Computed values

Calculations on ZrNbCN [P4mm] (P4mm order with 33% unlike pairs) with optB88-vdW (remark: doubtful: it includes the strain energy of another functional's geometry) yield a total energy with respect to the P4mm configuration with 17% unlike-atom pairs of -10.38 meV per atom.